Within HSE06, a pair made of a C self-interstitial and a Sc dopant on a Si site (C_i–Sc_Si) in 4H-carborundum (4H polytype, charge -2, spin 1/2, on the quasi-cubic site of Si, about Cs symmetry, nucleus: Si with 4 C at 1.86 to 1.89 Å, 4.41 Å from the atom with the most spin, mean of 2 alike) (remark: the isotropic part lacks core polarization) is found to have an isotropic ²⁹Si hyperfine parameter A_iso of -12.2 MHz and a ²⁹Si anisotropic hyperfine parameter b (with A∥ = a + 2b) of -1.50 MHz.